Calculated properties

formula & method & shortest distance across [Å] & interface dipole [eV] \\
\hline
potassium tetrachloroplatinate (111) with a terbium(0001) overlayer & r2SCAN+rVV10 & 2.67 & -0.49 \\